1. S solute atom at the [1-10]-axis Σ3 symmetric tilt CSL boundary on the (112) plane of bcc Mo, A = 0.73 nm² per solute: RPBE (remark: only its sign in r2SCAN was checked against measurements) solute-induced change in the work of separation per solute atom in the Rice-Wang model, solute staying where cleavage leaves it (negative = embrittling) -2.92 eV